First-principles data

Within r2SCAN+rVV10 shifted to the HSE06 gap, Rb2UTe3 (space group #12) is found to have a theoretical onset above band gap of 0.04 eV, an onset of direct absorption at 10 per μm of 2.79 eV, a direct absorption at 589 nm of 6.7 per μm and an efficiency of an ideal solar cell 0.5 μm thick by direct absorption of 18.2 %.